Q: What does revPBE give for Ti2SiGe3 (Cm)?
A: The calculated energy band gap is 0.00 eV.

Q: What does PBEsol give for Cl3CuNa2 (No. 164)?
A: The density ρ is 3.070 g cm⁻³, the average nearest-neighbour interatomic distance is 2.657 angstrom, the a-axis length is 3.814 angstrom, the cell parameter along the c axis is 9.270 angstrom and the mean distance between the sodium site and the 6 closest atoms is 2.764 angstrom.

Task: estimate the rSCAN result for In4Ni5Sn (No. 8) (lattice fixed to that of Cu5In4Sn).
Answer: density of electronic states g(E) within roughly 0.2 eV on either side of the Fermi level 0.708 states/eV per atom

Task: estimate the LDA result for Cr2Tl (I4/mmm) (+3% biaxial strain in the (001) plane, other dimensions held).
Answer: density of electronic states g(E) within roughly 0.2 eV on either side of the Fermi level 1.047 states/eV per atom and mean carrier speed at the Fermi energy 2.771 10⁵ m/s